Calculated properties

crystal; space group; system; method; remark; result
(100)-oriented TcCoSr2O6 surface; #87; film thickness 10.9 Å; PBEsol; not the ground state; surface energy per unit area 1.0 J/m²
ZnHgCd2Se4; #115; V_Zn[0], cell size N_atoms = 32; r2SCAN; -; "average outward breathing displacement of the defect's nearest neighbours -0.068 Å; maximum displacement of a host atom from its unrelaxed position 0.094 Å"
(110)-oriented Sc6As2S surface; #12; film thickness 10.6 Å; optPBE-vdW; -; work function φ 3.6 eV
Zn5Hg2Te7; #119; -; DSH; -; "calculated maximum gap around the Fermi energy 1.452 eV; calculated occupied-unoccupied gap 1.452 eV"
Mn2Fe3; C2/m; (100) surface, 5.7 Å film; LDA; -; work function φ 3.4 eV
CdHgTe2; Pnma; (001) surface, 6.0 Å film; r2SCAN; -; CBM depth below vacuum 4.0 eV
(11-20)-oriented Cu2Ni3Ru2 surface; #160; film thickness 6.4 Å; r2SCAN; -; "average DOS within approximately ±0.2 eV of the Fermi level 0.946 states/eV per atom; near-EF spin polarization -38.64 %; largest on-site spin moment 0.819 μB"
Zn2RuTi3; -; (101) film, roughly 9 Å in thickness, a {310} face of the cubic parent, outermost titanium substituted with hafnium; BEEF-vdW; -; work function φ 4.0 eV